First-principles data

Within rev-vdW-DF2, the reaction Ru(acac)3* → Ru(acac)2* + acac* on Ru(0001) precovered with 5.0 O per nm² (1.59 nm² cell, acac: acetylacetonate) (remark: this method missed its lab check on clean surfaces' barriers; the barrier may be far too high, as the path may not begin at the reactant's lowest pose; any barrier to entering the layer is left out; DFT didn't follow the whole path) is found to have an apparent activation energy relative to the gas-phase reactant of -1.58 eV.